compound; space group; method; maximum electronic contribution to the Pockels coefficient [pm/V]
Ga(NH3)F3; #39; r2SCAN and r2SCAN+rVV10; 0.39
KZnPO4; #33; r²SCAN; 0.56